When CH3CH2CH2CH3 adsorbate on Al/Cu-terminated η2-CuAl(001) slab (axes b < c < a) is calculated with detailed balance with unit sticking on r2SCAN+rVV10//rev-vdW-DF2 (remark: the same calculation in rev-vdW-DF2 missed its lab check on binding energies), the log10 of the thermal desorption rate constant k_des in s⁻¹ at 200 °C is 11.4, the log10 of the thermal desorption rate constant k_des in s⁻¹ at 300 °C is 12.0 and the log10 of the thermal desorption rate constant k_des in s⁻¹ at 400 °C is 12.4.

When Al(C2H5)2Cl adsorbate on the aluminum-terminated (001) face of θ-CuAl2 is calculated with detailed balance with unit sticking on RPBE//rev-vdW-DF2 (remark: the same calculation in rev-vdW-DF2 missed its lab check on binding energies), the log10 of the thermal desorption rate constant k_des in s⁻¹ at 200 °C is 12.5, the log10 of the thermal desorption rate constant k_des in s⁻¹ at 300 °C is 13.2 and the log10 of the thermal desorption rate constant k_des in s⁻¹ at 400 °C is 13.8.